{"formula": "reaction MoH(Cp)* → MoH* + (Cp)* on Si-terminated tetragonal MoSi2(112)", "xc": "rev-vdW-DF2", "remark": "this method puts whole depositions too far uphill; the surface itself rearranges", "reaction energy at infinite separation of the adsorbed species [eV]": 1.59}
{"formula": "TiN (titanium nitride)", "case": "Y incorporated on the Ti sublattice (Y_Ti)", "xc": "RPBE", "remark": "not checked against measurements", "relaxation volume [Å³]": 9.8, "slope of the defect formation energy versus biaxial strain in the (001) plane (tensile positive) [meV/%]": -247, "dE_f/dε (uniaxial stress ∥ [100], tensile ε > 0) [meV/%]": -101}
{"formula": "Si(100)-(2×1), with one H on each dimer atom", "case": "O atom (bonded to 2 Si of the surface; accepting an H bond from O) of reacted H2O2 (split into O (on Si) and H2O (with no bond to the surface)), coverage 0.85 per nm²", "xc": "r²SCAN on r²SCAN+rVV10 geometries", "remark": "other products may be lower", "Bader charge on O in the ground state [e]": -1.63, "Bader charge on O in the core-hole state, including the charge of the hole [e]": -0.96, "Bader electron gain ΔN of the adsorbate in response to core ionization (overestimates the transferred charge)": 0.30}
{"formula": "bare NiAl(110) surface", "case": "N atom (bonded to 2 Ni and 3 Al of the surface) of reacted NF3 (split into N (on Al and Ni) and 3 × F (on Al)), coverage 1.08 per nm²", "xc": "PBEsol ΔSCF on r²SCAN+rVV10 geometries", "remark": "its lab check passed, but had no case like this; other products may be lower", "N 1s XPS peak position on a Fermi-referenced binding-energy scale calibrated with one measured line [eV]": 396.82}
{"formula": "gas-phase dissociative ionization e⁻ + As(iPr)Cl2 → As(iPr)Cl⁺ + Cl + 2 e⁻", "xc": "ωB97M-V//ωB97X-D3(BJ)", "remark": "not checked against measurements", "thermodynamic threshold energy at 0 K [eV]": 11.22}
{"formula": "the aqueous cleavage of the Si-N bond of Si(OSi(OH)3)(OH)2-NHSiH3 (a cluster model of nitride with silica on it) by water", "case": "3 further explicit waters, in pure water, an alternative to the lowest path found, associative path", "xc": "LC-ωPBE-D3(BJ)/SMD//B3LYP-D4", "remark": "this method missed its lab check; ωB97M-V's Si-N barriers are far below those from measured etch rates", "Gibbs free energy of activation ΔG‡ at 25 °C for the greatest climb from the reactants or any previously reached minimum [kJ/mol]": 81.8}
{"formula": "Al–Cl scission reaction Al(C5H7O2)Cl2* → Al(C5H7O2)Cl* + Cl* (C5H7O2 = acac) on Al/Co-terminated CoAl(110)", "case": "acac: acetylacetonate", "xc": "r²SCAN+rVV10//rev-vdW-DF2", "remark": "this method puts whole depositions too far uphill; the program warned about an electronic state; the slab's lower magnetic state isn't used", "reaction energy at infinite separation of the adsorbed species [eV]": -0.12}
{"formula": "ZnO (zinc oxide)", "case": "Sb incorporated on the Zn sublattice (Sb_Zn)", "xc": "HSE", "remark": "a further charge may be stable", "highest stable charge state [e]": 3, "lowest stable charge state [e]": 0.00}